Computed values

Compound  Case  Theory  Remark  Length of the hop over the barrier [Å]  Largest net move of an atom of the glass in the hop over the barrier [Å]  Barrier of that single hop from its shallower side (at coarser settings) [eV]  Barrier of that single hop from its deeper side (at coarser settings) [eV]
a-InGaZnO₄  one Kr atom, bottleneck of one cell, d(center–nearest atom) = 0.84 Å in the unperturbed host, guest–host d_min = 2.53 Å for Kr···Zn  r2SCAN+rVV10  a learned potential made the glass; bonds of the glass change; the gas only turns or shifts at the saddle; one of the path's saddles is unconfirmed, so the barrier may be too low; a lower path may be missing  0.5  2.9  0.58  1.32
a-Al₃O₃N  one Ne atom, at one cell's bottleneck, in a ring of 5 Al, 1 N and 4 O atoms, centred 1.8 Å from the nearest atom of the undisturbed glass, closest contact Ne to O 2.22 Å  r2SCAN+rVV10  a learned potential made the glass; bonds of the glass change  3.1  0.4  0.06  0.73
amorphous GeSe  one He atom, at one cell's bottleneck, centred 2.5 Å from the nearest atom of the undisturbed glass, closest contact He to Se 2.78 Å  r2SCAN+rVV10  a learned potential made the glass  9.6  0.2  0.23  0.33
a-ZrSiO₄  one H2 molecule, at one cell's bottleneck, in a ring of 2 Zr, 3 Si and 5 O atoms, centred 1.96 Å from the nearest atom of the undisturbed glass, closest contact H to O 2.12 Å  r2SCAN+rVV10  a learned potential made the glass  4.9  0.1  0.85  0.92